According to r2SCAN with semicore states, an O atom (bonded to 2 In and 2 Ga at 1.86 to 2.44 Å) in amorphous In-Ga oxide (In:Ga = 1:1) (defect-free, quenched sample 7) (remark: such values missed their lab check; a learned potential made the glass) has an electric quadrupole coupling constant C_Q of the O-17 nucleus of -2.87 MHz.

At the r2SCAN+rVV10 on r2SCAN geometries level, the recoil ejection of SiH from the surface of hydrogen-terminated Si0.5Ge0.5 (100) in the 2×1 reconstruction with singly capped dimer atoms (kick 50° from the outward normal at a random open azimuth to the group SiH as a whole, which has 3 Si-Ge bonds to the surface and whose Si lies 1.47 Å below the highest atom, 1.22 nm² cell at 0 K) (remark: not checked against measurements) shows an energy cost of removing a neutral SiH group with both fragment and surface held rigid of 6.67 eV.

At the r²SCAN level, one impact of a neutral 25 eV He atom on bare (100) face of W (normal incidence, aim line 1.46 Å off one topmost W and 1.59 Å off a second topmost W, 0 K) (remark: not checked against measurements; one trajectory, not a mean; too near zero to tell its sign) shows an E_final − E_initial (relaxed slab + outgoing species at rest vs. untouched slab + free projectile) of -0.11 eV.

According to HSE06, a complex of a Zr atom occupying an Y lattice site and an O interstitial in cubic Y2O3 (charge 0, spin 1/2, on the Y site with 6 O at a mean 2.28 Å, about C1 symmetry, nucleus: Y with 7 O at 2.24 to 2.48 Å, 2.3 Å from the atom with the most spin) (remark: this charge is never the stable one; the isotropic part lacks core polarization) has a ⁸⁹Y hyperfine A-tensor eigenvalue of smallest magnitude of 6.45 MHz, an intermediate-magnitude principal component of A(⁸⁹Y) of 8.19 MHz and a ⁸⁹Y HFC principal value (largest in magnitude) of 8.77 MHz.

At the r2SCAN+rVV10 level, B1-phase ZnO with Sn occupying 4.17% of the cation sites and 4.17% of the cation sites vacant for charge compensation (fully relaxed, single Zn44Sn2O48 SQS) (remark: this method missed its lab check) shows an E − E_wz of 70.7 meV per formula unit.

At the r²SCAN level, an O atom (bonded to 4 Zn; 3.22 Å from the defect) at an O vacancy holding one H (charge -1; as H on metal; the missing O was bonded to 2 In and 2 Zn; nearest metals Zn at 2.1 Å, In at 2.2 Å, In at 2.3 Å, Zn at 2.8 Å and Zn at 3.0 Å) in amorphous InZnO_x (In/Zn = 1/3) (remark: not checked against measurements; a learned potential made the glass; it may ionize in a larger cell; metals trap two of the electrons, and in HSE06 such forms are almost never as stable as charge +1; without the cell's charged background, about 0.2 eV higher per unit of positive charge; with the core hole its sign may differ) shows an initial-state O 1s binding energy relative to the average for oxygen in the defect-free film of 0.16 eV and a defect-induced initial-state shift in the O 1s binding energy of the same atom of 0.05 eV.

At the transition-state theory with Eckart tunneling on r2SCAN-D4//ωB97X-D3(BJ) level, the gas-phase ligand-exchange reaction SiCl3CH3 + Al(CH3)3 → SiCl2(CH3)2 + Al(CH3)2Cl (remark: not checked against measurements) shows a log₁₀[k_∞(100 °C)/(cm³ molec⁻¹ s⁻¹)] of -26.5, a log₁₀[k_∞(200 °C)/(cm³ molec⁻¹ s⁻¹)] of -24.1, a log₁₀[k_∞(300 °C)/(cm³ molec⁻¹ s⁻¹)] of -22.6 and a log₁₀[k_∞(400 °C)/(cm³ molec⁻¹ s⁻¹)] of -21.5.

According to r2SCAN+rVV10//rev-vdW-DF2, the elementary step Ir(MeNC(Me)NMe)(CO)2* → Ir(CH3NC(CH3)NCH2)(CO)2* + H* on an Al-precovered (11.2 nm⁻²) Ir(111) slab (1.61 nm² cell, Me-amd: N,N'-dimethylacetamidinate) (remark: the same calculation in rev-vdW-DF2 missed its lab check on clean surfaces' barriers; the barrier may be far too high, as the path may not begin at the reactant's lowest pose; the search may have missed a lower arrangement of the layer; only an estimate, as no saddle converged; it binds differently on the clean surface) has a TS energy shift, covered minus clean surface, gas-referenced of 0.46 eV.

At the TASK level, nitrogen on the oxygen site with added hydrogen near the interface of a-Al2O3 on a-InGa3Zn2O8 (d_int = 2.5 Å (in a-InGa3Zn2O8, from interface #1)) (remark: one site in one model; shallow levels aren't counted; the passivant doesn't stay bonded at the defect; includes a wider rearrangement of the stack; a more oxidized form may be more stable) shows a stable charge state at the VBM of amorphous InGa3Zn2O8 of 6 e and a thermodynamically stable charge state for E_F at the a-InGa3Zn2O8 CBM of 0.00 e.

According to rev-vdW-DF2, the band of the symmetric N-H stretch of hydrogen-bonded NH2 bonded to Si (mixed with the N-H stretch of weakly hydrogen-bonded NH bonded to two Si; one mode per cell) at the reacting site after the step N-H* + N-Hf(NH2)3* → (N)2Hf(NH2)2* + NH3 (earlier: HfCl4 binds at N-H and loses Cl as HCl, then NH3 replaces the grafted group's Cl with NH2, releasing HCl (three times)) on β-Si3N4(0001) surface terminated with 6.0 NH2 and 6.0 NH per nm² (1.5 nm² surface cell) (remark: not checked against measurements; the product may have lower forms) has an I_IR per cell (E ⊥ surface) of 11 km/mol.

According to r2SCAN+rVV10, octafluorocyclobutane adsorbed on Si(111), with one Cl on each top Si atom (coverage 0.87 per nm², intact) (remark: not checked against measurements) has an E_ad (negative values indicate attraction to the surface) of -0.27 eV.

At the r2SCAN+rVV10 level, the reaction Sr-O + HF → Sr-F + H-O of one molecule with one Sr-O bond in amorphous SrTiO3 (at one 2.54 Å bond picked for a low product, with the attacked Sr bonded to 7 O, and the leaving O to 1 Ti and 3 Sr at angles of 100°, 104° and 146° to the bond) (remark: a learned potential made the glass; other bonds change too; the molecule falls apart with no barrier; the attacked bond doesn't fully break) shows a zero-point contribution to the energy of reaction (referenced to the isolated molecule and pristine glass) of 0.10 eV.

At the r2SCAN molecular dynamics level, a recoiling Si atom in Si2N2O (sinoite structure, axes c < b < a, bonded to 3 N and 1 O, 200-atom cell at 0 K, kicked about 3° off the line of one of its bonds, towards that neighbour, 3° from pointing at a bonded neighbour, 97° from the c axis, on a line that passes 0.1 Å from the O atom 1.6 Å ahead) (remark: not checked against measurements) shows a stored energy of the relaxed damage for a recoil energy of 32.6 eV of 7.38 eV and a stored energy of the relaxed damage for a recoil energy of 35.7 eV of 8.16 eV.

At the r2SCAN+rVV10 level, Sc adatom on a free-standing 1H-MoSe2 monolayer with a V_Se2 column vacancy (top and bottom Se of the same column missing) (in its adsorbed configuration) shows a QTAIM charge of Sc of 1.38 e, a Hirshfeld spin moment of Sc of 0.35 Bohr magnetons, a M_tot of 1 Bohr magnetons, a d_min(Sc–Mo) of 2.67 Å and a d_min(Sc–Se) of 2.96 Å.

At the r²SCAN level, brittle cleavage along a (0001) sheet of Au solutes occupying Ru lattice sites in Ru (space group P63/mmc) (3.95 Au atoms/nm² (1 per 4 primitive surface cells), charge-neutral supercell, cleaved between atomic layers 2.13 Å apart) shows a decohesion energy without relaxation at a separation of 0.25 Å beyond the equilibrium interplanar spacing of 0.427 J/m2, a decohesion energy without relaxation at a separation of 0.45 Å beyond the equilibrium interplanar spacing of 1.058 J/m2, a decohesion energy without relaxation at a separation of 0.51 Å beyond the equilibrium interplanar spacing of 1.260 J/m2, a decohesion energy without relaxation at a separation of 0.65 Å beyond the equilibrium interplanar spacing of 1.727 J/m2, a decohesion energy without relaxation at a separation of 0.9 Å beyond the equilibrium interplanar spacing of 2.500 J/m2 and a decohesion energy without relaxation at a separation of 1.4 Å beyond the equilibrium interplanar spacing of 3.641 J/m2.

According to transition-state theory on r2SCAN+rVV10, one NH3 molecule in silicon-rich a-SiN:H ([H] = 13 at.%, cell composition Si52N56H16) (at one cell's bottleneck, in a ring of 8 Si and 7 N atoms, centred 1.47 Å from the nearest atom of the undisturbed glass, closest contact H to H 1.57 Å) (remark: not checked against measurements; the glass is a bond-switching model; for the intact gas, which may also react with the glass; one of the path's saddles is unconfirmed, so the barrier may be too low; a lower path may be missing; uncertain by an order of magnitude or more; a real film may be far more permeable) has a log10(P in mol/m/s/Pa) for the given cell, dilute-gas regime, 200 °C of -51.3 and a log10(P in mol/m/s/Pa) for the given cell, dilute-gas regime, 400 °C of -40.8.

At the HSE06 level, O_i near the a-HfO2/a-Al2O3 interface (interface 2, 0.3 Å inside the a-Al2O3, the 0 charge state binding to 2 Al and 1 Hf, the -2 state to 2 Al and 1 Hf) (remark: one site in one model; includes a wider rearrangement of the stack; the defect moves or rebonds away from this site; not converged with the cell's size; this method missed its lab check) shows a U_eff (q = -1) of -1.14 eV.

At the HSE06 on r2SCAN geometries level, an In atom (bonded to 5 O; 3.58 Å from the defect) at an O vacancy with one H 3.1 Å away (charge -1; as H on metal; the missing O was bonded to 3 In; the metals nearest to the vacant site are In at 1.5 Å, In at 2.1 Å, In at 2.4 Å, Zn at 2.4 Å and In at 3.6 Å) in amorphous InZnO_x (In/Zn = 2/1) (remark: such values missed their lab check, which had only other elements; a learned potential made the glass; it may ionize in a larger cell; metals trap two of the electrons, and in HSE06 such forms are almost never as stable as charge +1; includes a lasting rearrangement of the glass) shows a C_Q(¹¹⁵In) of 336 MHz.

At the HSE06 on r2SCAN geometries level, interstitial Ir in amorphous WO3 (ensemble mean over amorphous models, lowest-energy site in each) (remark: not checked against measurements; a learned potential made the glass; charge or spin leaves the guest in some cells) shows an E(3+/2+) - E_VBM of 2.69 eV.

At the r2SCAN+rVV10 level, the reaction AlMe2(OiPr) → AlMe(OiPr)* + Me* (dissociative adsorption) on unterminated amorphous InGaZnO4 (cell area 1.16 nm²) (remark: one patch of a glass that a learned potential made; charges from the smooth valence density) shows a total Bader charge of the atoms that came from the gas, at the transition state of 0.37 e and a net Bader charge on the gas-derived atoms with the products adsorbed of 0.42 e.

At the PBEsol ΔSCF on r2SCAN+rVV10 geometries level, a surface Ta atom (bonded to H and 10 Ta, and to C of the adsorbate; 0.2 Å above the adsorbate-free surface's top heavy atom; one of 2 alike) beside reacted Ru(EtCp)2 (split into C14H17Ru (on Ta) and H (on Ta)) on Ta(110) (clean surface) (at a coverage of 0.81/nm²) (remark: its lab check passed, but had no case like this; other products may be lower) shows a Ta 4f7/2 core-level binding energy relative to E_F (calibrated against one experimental peak) of 22.04 eV and a Ta 4f7/2 CLS relative to the substrate component of 0.47 eV.

According to DD-PBE0 on HSE06 geometries, F on O's site next to N on O's site in θ-Al2O3 (space group C2/m) (charge +1, spin 1/2, on the O site with 3 Al at a mean 1.83 Å and the O site with 3 Al at a mean 1.79 Å, about C1 symmetry, nucleus: F with 2 Al at 1.80 to 2.09 Å, part of the defect, 2.79 Å from the atom with the most spin) has an isotropic ¹⁹F hyperfine coupling constant of 6.97 MHz, an anisotropic ¹⁹F hyperfine constant b (A∥ = a + 2b) of 7.57 MHz and a spin density integrated over the atom's Voronoi cell of 0.003 electrons.

At the HSE06 level, a Pd atom occupying a Ga lattice site in CuAu-I ordered InGaAs2 (space group P-4m2) (spin magnetic moments of 0 and 1 μB in charge states +1 and 0, respectively) (remark: such values missed their lab check) shows a ΔE_rel at q = +1, initial geometry q = 0 of 0.05 eV, a mean number of phonons emitted (Huang–Rhys factor) on relaxing in charge state +1 from the charge 0 geometry of 3.3, a ħΩ (charge +1, +1/0 configuration coordinate) of 12 meV, a ΔE_rel at q = 0, initial geometry q = +1 of 0.06 eV, a mean number of phonons emitted (Huang–Rhys factor) on relaxing in charge state 0 from the charge +1 geometry of 3.6 and a ħΩ (charge 0, +1/0 configuration coordinate) of 14 meV.

At the HISS level, an extra hydrogen atom in an interstitial position near the (001) Si/SiO2 boundary (atomistic model 2) (1.1 Å into the Si from interface 1, bonded to 2 Si at charge +1 and to 1 Si at charge -1, E_F at the Si VBM, vs. H2 molecules) (remark: one site in one model; includes a wider rearrangement of the stack; not checked against measurements) shows a formation energy, charge state +1 of -0.19 eV and a formation energy, charge state 0 of 0.88 eV.